Computed values

## elementary step cyclo[CH(SiI3)CHCHCHCH]_ads → Cp_ads + SiI3_ads at the nickel/silicon-terminated NiSi(111) surface
harmonic transition-state theory on RPBE//rev-vdW-DF2 results
log10 of the rate constant of the forward reaction in s⁻¹ at 200 °C: 6.1
log10 of the rate constant of the forward reaction in s⁻¹ at 300 °C: 7.4
log10 of the rate constant of the forward reaction in s⁻¹ at 400 °C: 8.3
log10 kb (s⁻¹ per site, unit coverages) at 300 °C: 0.2
log10 of the reactive sticking probability at 300 °C: -8.8

## decomposition of adsorbed SiHI to adsorbed SiH and adsorbed I on silicon-terminated TiSi(210) (indexed with b < c < a)
harmonic transition-state theory on r²SCAN+rVV10//rev-vdW-DF2 results
remark: the same calculation in rev-vdW-DF2 missed its lab check on barriers; the saddle has no imaginary mode on a rigid slab
log10 of the rate constant of the forward reaction in s⁻¹ at 200 °C: 9.8
log10 of the rate constant of the forward reaction in s⁻¹ at 300 °C: 10.3
log10 of the rate constant of the forward reaction in s⁻¹ at 400 °C: 10.6
log10 kb (s⁻¹ per site, unit coverages) at 300 °C: 11.3

## the reaction CHNH* → CH* + NH* on Co/Si-terminated CoSi2(110)
harmonic transition-state theory on r²SCAN+rVV10//rev-vdW-DF2 results
remark: the same calculation in rev-vdW-DF2 missed its lab check on barriers
log10 of the rate constant of the forward reaction in s⁻¹ at 200 °C: 3.6
log10 of the rate constant of the forward reaction in s⁻¹ at 300 °C: 5.2
log10 of the rate constant of the forward reaction in s⁻¹ at 400 °C: 6.4
log10 kb (s⁻¹ per site, unit coverages) at 300 °C: -2.6

## reaction Mo((CH3)3CN)* → Mo(CH3C(CH2)(CH3)N)* + H* on Si-terminated tetragonal MoSi2(112)
harmonic transition-state theory on RPBE//rev-vdW-DF2 results
remark: the barrier may be too low, as DFT didn't follow the whole path
log10 of the rate constant of the forward reaction in s⁻¹ at 200 °C: 1.5
log10 of the rate constant of the forward reaction in s⁻¹ at 300 °C: 3.4
log10 of the rate constant of the forward reaction in s⁻¹ at 400 °C: 4.8
log10 kb (s⁻¹ per site, unit coverages) at 300 °C: 2.7

## the reaction BHI* → BH* + I* on Mo(321)
harmonic transition-state theory on optB88-vdW//rev-vdW-DF2 results
remark: the same calculation in rev-vdW-DF2 missed its lab check on barriers
log10 of the rate constant of the forward reaction in s⁻¹ at 200 °C: 12.5
log10 of the rate constant of the forward reaction in s⁻¹ at 300 °C: 12.5
log10 of the rate constant of the forward reaction in s⁻¹ at 400 °C: 12.5
log10 kb (s⁻¹ per site, unit coverages) at 300 °C: -1.4

## bond scission of adsorbed CH3NH that gives CH2NH* and H* on nickel (111)
harmonic transition-state theory on r²SCAN+rVV10//rev-vdW-DF2 results
remark: the same calculation in rev-vdW-DF2 missed its lab check on barriers
log10 of the rate constant of the forward reaction in s⁻¹ at 200 °C: 6.7
log10 of the rate constant of the forward reaction in s⁻¹ at 300 °C: 7.8
log10 of the rate constant of the forward reaction in s⁻¹ at 400 °C: 8.5
log10 kb (s⁻¹ per site, unit coverages) at 300 °C: 6.9

## surface dissociation step Hf(NH)I* + * → Hf(NH)* + I* on Hf/N-terminated HfN(100)
harmonic transition-state theory on optB88-vdW//rev-vdW-DF2 results
remark: the same calculation in rev-vdW-DF2 missed its lab check on barriers; the program warned about an electronic state; close to its periodic image, so may depend on the cell's size
log10 of the rate constant of the forward reaction in s⁻¹ at 200 °C: 4.8
log10 of the rate constant of the forward reaction in s⁻¹ at 300 °C: 6.1
log10 of the rate constant of the forward reaction in s⁻¹ at 400 °C: 7.1
log10 kb (s⁻¹ per site, unit coverages) at 300 °C: 11.7

## the reaction HCl* → Cl* + H* on Cu(111)
harmonic transition-state theory on r²SCAN+rVV10//rev-vdW-DF2 results
remark: the same calculation in rev-vdW-DF2 missed its lab check on barriers
log10 of the rate constant of the forward reaction in s⁻¹ at 200 °C: 11.7
log10 of the rate constant of the forward reaction in s⁻¹ at 300 °C: 11.7
log10 of the rate constant of the forward reaction in s⁻¹ at 400 °C: 11.8
log10 kb (s⁻¹ per site, unit coverages) at 300 °C: 0.6
log10 of the reactive sticking probability at 300 °C: -0.2

## CH3CH2CH2CH2* → CH3CH2CH2CH* + H* on the Si-terminated NbSi2(10-12) surface
harmonic transition-state theory on RPBE//rev-vdW-DF2 results
remark: the barrier may be too low, as DFT didn't follow the whole path
log10 of the rate constant of the forward reaction in s⁻¹ at 200 °C: 4.3
log10 of the rate constant of the forward reaction in s⁻¹ at 300 °C: 5.8
log10 of the rate constant of the forward reaction in s⁻¹ at 400 °C: 6.9
log10 kb (s⁻¹ per site, unit coverages) at 300 °C: 8.4

## H2* + Cl* → HCl* + H* on the mixed cobalt–silicon-terminated (100) surface of CoSi
harmonic transition-state theory on r²SCAN+rVV10//rev-vdW-DF2 results
remark: the same calculation in rev-vdW-DF2 missed its lab check on barriers; no saddle was found on the path; the slab's lower magnetic state isn't used
log10 of the forward rate constant in site⁻¹ s⁻¹ at 200 °C and unit coverages: 0.6
log10 of the forward rate constant in site⁻¹ s⁻¹ at 300 °C and unit coverages: 2.9
log10 of the forward rate constant in site⁻¹ s⁻¹ at 400 °C and unit coverages: 4.6
log10 kb (s⁻¹ per site, unit coverages) at 300 °C: 13.1

## the reaction Al(CH3CH(CH2)CH3)* → Al* + CH3CH(CH2)CH3* on Al-terminated RuAl(100)
harmonic transition-state theory on RPBE//rev-vdW-DF2 results
log10 of the rate constant of the forward reaction in s⁻¹ at 200 °C: 10.1
log10 of the rate constant of the forward reaction in s⁻¹ at 300 °C: 10.5
log10 of the rate constant of the forward reaction in s⁻¹ at 400 °C: 10.8
log10 kb (s⁻¹ per site, unit coverages) at 300 °C: 7.5

## surface reaction RhF2* + H* ⟶ RhF* + HF* on the Rh(111) slab
harmonic transition-state theory on rev-vdW-DF2 results
remark: this method missed its lab check on barriers; the saddle is only one stage's, and another may be higher; DFT didn't follow the whole path
log10 of the forward rate constant in site⁻¹ s⁻¹ at 200 °C and unit coverages: 4.7
log10 of the forward rate constant in site⁻¹ s⁻¹ at 300 °C and unit coverages: 6.3
log10 of the forward rate constant in site⁻¹ s⁻¹ at 400 °C and unit coverages: 7.4
log10 kb (s⁻¹ per site, unit coverages) at 300 °C: 7.6

## dissociation of adsorbed SiHCH3 into adsorbed CH3 and SiH on Si-terminated C49 TiSi2(021) (lattice parameters a < c < b)
harmonic transition-state theory on optB88-vdW//rev-vdW-DF2 results
remark: the same calculation in rev-vdW-DF2 missed its lab check on barriers
log10 of the rate constant of the forward reaction in s⁻¹ at 200 °C: 0.0
log10 of the rate constant of the forward reaction in s⁻¹ at 300 °C: 2.2
log10 of the rate constant of the forward reaction in s⁻¹ at 400 °C: 3.8
log10 kb (s⁻¹ per site, unit coverages) at 300 °C: -0.8

## surface reaction CH3CH2C* → CH3CHC* + H* on the Ni-terminated δ-Ni2Si(100) surface (axes b < a < c)
harmonic transition-state theory on r²SCAN+rVV10//rev-vdW-DF2 results
remark: the same calculation in rev-vdW-DF2 missed its lab check on barriers
log10 of the rate constant of the forward reaction in s⁻¹ at 200 °C: 9.9
log10 of the rate constant of the forward reaction in s⁻¹ at 300 °C: 10.5
log10 of the rate constant of the forward reaction in s⁻¹ at 400 °C: 11.0
log10 kb (s⁻¹ per site, unit coverages) at 300 °C: 9.2

## c-[C(C(C)(CH3))CHCHC(CH2)CHCH]* → c-[C(C(C)(CH3))CHCHC(CH)CHCH]* + H* on Ru(10-11)
harmonic transition-state theory on rev-vdW-DF2 results
remark: this method missed its lab check on barriers
log10 of the rate constant of the forward reaction in s⁻¹ at 200 °C: 8.8
log10 of the rate constant of the forward reaction in s⁻¹ at 300 °C: 9.5
log10 of the rate constant of the forward reaction in s⁻¹ at 400 °C: 10.1
log10 kb (s⁻¹ per site, unit coverages) at 300 °C: 8.2

## CHNH* dissociation into CH* and NH* on the Al/Sc-terminated Al3Sc(111) surface
harmonic transition-state theory on r²SCAN+rVV10//rev-vdW-DF2 results
remark: the same calculation in rev-vdW-DF2 missed its lab check on barriers
log10 of the rate constant of the forward reaction in s⁻¹ at 200 °C: 6.1
log10 of the rate constant of the forward reaction in s⁻¹ at 300 °C: 7.3
log10 of the rate constant of the forward reaction in s⁻¹ at 400 °C: 8.2
log10 kb (s⁻¹ per site, unit coverages) at 300 °C: -2.0